Al16Co7Zr6(210) slab (Fm-3m)
functional: r2SCAN
surface energy: 2.14 J/m2